Computed values

Pt9AgCu2 (P4/mmm), neutral Ag-on-Cu antisite, 48-atom cell by r2SCAN -> density of states within about 0.4 eV of the Fermi energy 0.788 states/eV per atom
cubic IrRhZnAl (F-43m, no. 216), Ni_{Rh}, 1 in 8 by r2SCAN -> density of states within about 0.4 eV of the Fermi energy 0.261 states/eV per atom
orthorhombic PdCu5Zn6 (Cmmm, no. 65), neutral C_{i}, 36-atom cell by r²SCAN+D3(BJ) -> density of states within about 0.4 eV of the Fermi energy 0.258 states/eV per atom
triclinic ZrTi2V3C6 (P-1, no. 2) by MGGAC -> density of states within about 0.4 eV of the Fermi energy 0.389 states/eV per atom
trigonal Y3NiGa3Si2 (P31m, no. 157), neutral V_{Si}, 27-atom cell by r²SCAN+rVV10 -> density of states within about 0.4 eV of the Fermi energy 0.400 states/eV per atom
Ag3AsO4 (P-43n), Cu substituting for As, 1 in 4 by BEEF-vdW -> density of states within about 0.4 eV of the Fermi energy 0.601 states/eV per atom, total spin moment per cell 0.002 μ_B, maximum local spin moment 0.001 μ_B
orthorhombic Ca4Al3Si (Pmm2, no. 25), Zn_{Si}, 1 in 4 by r²SCAN+SOC -> density of states within about 0.4 eV of the Fermi energy 0.536 states/eV per atom
triclinic MgSc3N (P1, no. 1), neutral V_{Sc} (site 1 of 6), 30-atom cell by WC -> density of states within about 0.4 eV of the Fermi energy 1.007 states/eV per atom
BaPdZn2 (Cmcm), Co substituting for Pd, 1 in 8 by r2SCAN -> density of states within about 0.4 eV of the Fermi energy 0.508 states/eV per atom
orthorhombic Y4CoCu3 (Pmm2, no. 25) by SG4 -> density of states within about 0.4 eV of the Fermi energy 0.854 states/eV per atom
triclinic WTlOBr4 (P-1, no. 2), S_{O}, 1 in 4 by rMS-RPBEl -> density of states within about 0.4 eV of the Fermi energy 0.476 states/eV per atom
orthorhombic TiRuGe (Pnma, no. 62), neutral Ru_{Ti}, 24-atom cell by SOGGA -> density of states within about 0.4 eV of the Fermi energy 0.600 states/eV per atom
monoclinic Ca2PtGe2 (C2/m, no. 12) by LDA -> density of states within about 0.4 eV of the Fermi energy 0.428 states/eV per atom
tetragonal Zr3Pd2In (P4/mmm, no. 123), Pb_{In}, 1 in 4 by HSE06 -> density of states within about 0.4 eV of the Fermi energy 0.651 states/eV per atom
orthorhombic Ti6RhCu (Fmmm, no. 69) by PBEsol -> density of states within about 0.4 eV of the Fermi energy 1.023 states/eV per atom
CaAgGa4 (C2/m) by PBEsol -> density of states within about 0.4 eV of the Fermi energy 0.371 states/eV per atom
trigonal Sn2AsTe (P-3m1, no. 164), neutral V_{Sn} (next to 6 As), 36-atom cell by r2SCAN -> density of states within about 0.4 eV of the Fermi energy 0.421 states/eV per atom
rhombohedral Hf3Zr2CN4 (R3m, no. 160), neutral C_{N} (site 2 of 4), 30-atom cell by HSE06 -> density of states within about 0.4 eV of the Fermi energy 0.213 states/eV per atom
orthorhombic Pt4NiCo5 (Cmmm, no. 65) by r2SCAN -> density of states within about 0.4 eV of the Fermi energy 0.820 states/eV per atom, spin polarization ratio near the Fermi energy -62.10 %, VRH shear modulus G 90.75 GPa, isotropic Young's modulus in the Voigt–Reuss–Hill (VRH) scheme 239.8 GPa, maximum local spin moment 2.152 μ_B, νH 0.321
tetragonal IrRhIn2 (P4/mmm, no. 123) by HISS -> density of states within about 0.4 eV of the Fermi energy 0.307 states/eV per atom
orthorhombic Zr4IrRhCo2 (Amm2, no. 38) by rVV10 -> density of states within about 0.4 eV of the Fermi energy 0.652 states/eV per atom
tetragonal Ca2Pd4Ga3Sb (P-4m2, no. 115), neutral V_{Pd} (site 2 of 3), 30-atom cell by SG4 -> density of states within about 0.4 eV of the Fermi energy 0.444 states/eV per atom
rhombohedral Zr4CuC2N (R-3m, no. 166) by PBEsol -> density of states within about 0.4 eV of the Fermi energy 0.507 states/eV per atom
orthorhombic MgHfAs (Fmmm, no. 69) by MS-PBEl -> density of states within about 0.4 eV of the Fermi energy 0.387 states/eV per atom
hexagonal HfNi6Si4 (P-6m2, no. 187), neutral V_{Ni} (12-fold site), 33-atom cell by PBEsol (remark: doubtful: the average over energy may be far from the value at the Fermi level itself, and can even change the other way) -> density of states within about 0.4 eV of the Fermi energy 0.474 states/eV per atom
triclinic Sc4Mo4B3C3 (P-1, no. 2) by r²SCAN+D3(BJ) -> density of states within about 0.4 eV of the Fermi energy 0.457 states/eV per atom
Ta6CoSn2 (P31m), neutral H interstitial, 27-atom cell by r2SCAN -> density of states within about 0.4 eV of the Fermi energy 0.559 states/eV per atom
monoclinic Ta6MoC7 (C2/m, no. 12) by HSE06 -> density of states within about 0.4 eV of the Fermi energy 0.267 states/eV per atom
tetragonal LaCu4AsP2 (P4/nmm, no. 129) by vdW-DF-C09 -> density of states within about 0.4 eV of the Fermi energy 0.184 states/eV per atom
rhombohedral Sc4RuZnGa2 (R-3m, no. 166), Ir_{Ru}, 1 in 4 by LDA -> density of states within about 0.4 eV of the Fermi energy 0.503 states/eV per atom
orthorhombic Si4CGe3 (Pmm2, no. 25), Bi_{Si} (site 8 of 8), 12.5% Bi by PBEsol+D3 -> density of states within about 0.4 eV of the Fermi energy 0.227 states/eV per atom
Hf5TiC3N3 (P3m1), O substituting for C (site 1 of 3), 1 in 9 by optPBE-vdW -> density of states within about 0.4 eV of the Fermi energy 0.275 states/eV per atom